CrGeTe2 (space group P4/mmm, tetragonal); HSE06; magnetization M 1.0 μB per atom
KRh2As2(001) surface (space group I4/mmm, tetragonal); PBE; surface formation energy 0.3 J/m²